DFT results

Compound & Space group & Theory & Magnetization M [μB per atom] \\
\hline
MnCdCa$_{6}$O$_{8}$ & P4/mmm & r2SCAN+U & 0.00 \\
Ba2PdZn & R3m & rev-vdW-DF2 & 0.00 \\